Simulation summary

When an oxygen atom occupying an arsenic lattice site (O<sub>As</sub>) (next to 2 Al, 2 Ga and 2 Sc) in tetragonal Al<sub>2</sub>As<sub>4</sub>GaSc in I4/mmm, no. 139 (1 in 16) is calculated with PBEsol, the ΔE<sub>sub</sub> is -3.26 eV.

We ran PBE on orthorhombic CdSe<sub>2</sub>Te<sub>2</sub>Zn<sub>3</sub> in Cmm2, no. 35 and found that its enthalpy of formation is -0.54 eV atom⁻¹.

When a lead atom occupying an indium lattice site (Pb<sub>In</sub>) in monoclinic Ga<sub>2</sub>InN<sub>6</sub>Sc<sub>3</sub> in Cm, no. 8 (1 in 4) is calculated with r2SCAN (remark: doubtful), the total magnetic moment per cell is 0.996 μ_B.

When a neutral gallium antisite on the selenium site (Ga<sub>Se</sub>) in a sheet of GaSe (36-atom cell, Se-rich) is calculated with r2SCAN, the defect formation energy is 4.66 eV.